compound; space group; system; method; remark; isotropic ⁵³Cr hyperfine coupling a [MHz]; axial ⁵³Cr hyperfine coupling b (A∥ = a + 2b) [MHz]
diamond-cubic Ge; Fd-3m; Cr on Ge's site, at the measured lattice, charge -1, spin 3/2, about C3v symmetry, nucleus: Cr with 4 Ge at 2.45 to 2.46 Å, part of the defect and with the most spin; DD-PBE0 on HSE06 geometries; "transition-metal guests' couplings missed their lab check; may be spin-contaminated; sensitive to the k-mesh; the orbital term is left out, and may be large"; 8.88; -3.04